{"formula": "2H-LiNbS2", "sg": "P63/mmc", "case": "(11-20) surface, 5.0 Å film", "xc": "GGA-PBE", "remark": "doubtful: it includes the strain energy of another functional's geometry", "γ_surf [J m-2]": 1.35}
{"formula": "Bi₂Te₂Se", "sg": "R3m", "case": "neutral missing Bi atom (v_Bi) (next to 6 Te), 35-site supercell", "xc": "PBE+D3(BJ)", "average outward displacement of the defect's nearest neighbors [Å]": -0.095, "greatest distance moved by any host atom [Å]": 0.156}